Computed values

With r2SCAN shifted to the HSE06 gap, we obtain for tetragonal CsTaN2 in No. 122 an onset of direct absorption at 1 per μm of 3.26 eV, a calculated onset above band gap of 0.07 eV, an onset of direct absorption at 10 per μm of 3.51 eV, a direct absorption at 589 nm of 0.00 per μm and an efficiency of an ideal solar cell 0.5 μm thick by direct absorption of 2.4 %.

Calculations on orthorhombic RbCu2Br3 in No. 63 with r2SCAN+rVV10 shifted to the HSE06 gap yield an onset of direct absorption at 1 per μm of 3.61 eV, a calculated onset above band gap of 0.21 eV, an onset of direct absorption at 10 per μm of 4.77 eV, a direct absorption at 589 nm of 0.00 per μm and an efficiency of an ideal solar cell 0.5 μm thick by direct absorption of 1.0 %.

With r2SCAN shifted to the HSE06 gap, we obtain for Ca3GaN3 in Cmce an onset of direct absorption at 1 per μm of 3.55 eV, a calculated onset above band gap of 0.20 eV, an onset of direct absorption at 10 per μm of 3.97 eV, a direct absorption at 589 nm of 0.00 per μm and an efficiency of an ideal solar cell 0.5 μm thick by direct absorption of 1.1 %.

With r2SCAN shifted to the HSE06 gap, we obtain for orthorhombic Np2ClF5 in No. 71 an onset of direct absorption at 1 per μm of 3.95 eV, a calculated onset above band gap of 0.13 eV, an onset of direct absorption at 10 per μm of 6.25 eV, a direct absorption at 589 nm of 0.00 per μm and an efficiency of an ideal solar cell 0.5 μm thick by direct absorption of 0.1 %.